Computed values

monoclinic C₄TaV₂W in C2/m
functional: DFT (PBEsol)
remark: without LO-TO splitting
top zone-centre optical mode: 720 cm⁻¹